Computed values

When the cotunnite PbCl₂(001) surface (space group Pnma) (14.9 Å film) is calculated with PBEsol, the ionization potential is 7.02 eV.
We ran SevenNet-0 (machine-learned potential) on the (11-20) surface of Co3Ni2 (space group R-3m) (4.9 Å film) and found that its surface energy is 2.30 J/m².
When Al(Zn) in ZnPtBa (space group P6₃/mmc) (1 in 12) is calculated with SevenNet-0 (machine-learned potential), the substitution energy is -0.54 eV.
When a neutral Ba vacancy in BaIrRhP2 (space group I-4m2) (25-atom cell, from the pure elements) is calculated with PET-MAD-S 1.6 (machine-learned potential), the formation energy is 2.44 eV.